{"compound": "orthorhombic LaYO3", "space_group": "Pnma", "system": "(110) surface", "method": "r²SCAN", "surface energy per unit area [J/m^2]": 1.32}
{"compound": "Hf5BSb3", "space_group": "P63/mcm", "system": "(10-10) surface", "method": "r²SCAN", "surface energy per unit area [J/m^2]": 1.14}
{"compound": "SnP(0001) slab", "space_group": "P-3m1, No. 164", "method": "r2SCAN+rVV10", "surface energy per unit area [J/m^2]": 0.18}
{"compound": "BaSrLuH7(010) slab", "space_group": "C2/c, No. 15", "method": "r²SCAN", "surface energy per unit area [J/m^2]": 0.45}
{"compound": "Lu5Se6S2(100) slab", "space_group": "P4_332, No. 212", "method": "r²SCAN", "surface energy per unit area [J/m^2]": 0.36}
{"compound": "CuTcO4", "space_group": "P3121", "system": "(10-10) surface", "method": "r2SCAN+U", "remark": "perhaps lowered by a distortion", "surface energy per unit area [J/m^2]": 0.24}
{"compound": "BiAu3O6(0001) slab", "space_group": "R3m, No. 160", "method": "r²SCAN", "remark": "may be polar", "surface energy per unit area [J/m^2]": 0.07}
{"compound": "Mg3Te2I2(0001) slab", "space_group": "P-3m1, No. 164", "method": "r²SCAN", "surface energy per unit area [J/m^2]": 0.02}